Crystal	Symmetry	System	Method	Remark	Result
AlN	-	point defect Pt_Al, charge -2, spin 1/2, about C1 symmetry, nucleus: N with 3 Al at 1.80 to 1.84 Å and 1 Pt at 2.06 Å, 2.06 Å from the atom with the most spin	HSE06	-	¹⁴N isotropic hyperfine coupling constant 0.09 MHz; ¹⁴N dipolar HFCC A_dip (A∥ = A_iso + 2A_dip) 4.41 MHz; C_Q(¹⁴N) 1.70 MHz; EFG asymmetry (V_xx − V_yy)/V_zz 0.68; local spin population from Voronoi analysis 0.067 electrons; integrated s spin density inside the atomic PAW sphere 0.001 electrons
GaN	-	Cd_Ga–S_N, charge +1, spin 1/2, about C1 symmetry, nucleus: N with 3 Ga at 1.94 to 1.95 Å and 1 Cd at 2.21 Å, with the most spin	HSE06	-	¹⁴N isotropic hyperfine coupling constant 18.4 MHz; ¹⁴N dipolar HFCC A_dip (A∥ = A_iso + 2A_dip) 24.2 MHz; C_Q(¹⁴N) 3.34 MHz; EFG asymmetry (V_xx − V_yy)/V_zz 0.04; local spin population from Voronoi analysis 0.498 electrons; integrated s spin density inside the atomic PAW sphere 0.013 electrons
h-BN	P63/mmc, No. 194	point defect Mg_B, at the measured lattice, charge +1, spin 1, about C3v symmetry, nucleus: N with 3 B at 1.44 to 1.45 Å, 2.42 Å from the atom with the most spin, mean of 6 alike	r2SCAN on HSE06 geometries	in a test radical the isotropic part was over 25% off the all-electron value	¹⁴N isotropic hyperfine coupling constant 3.93 MHz; ¹⁴N dipolar HFCC A_dip (A∥ = A_iso + 2A_dip) 1.27 MHz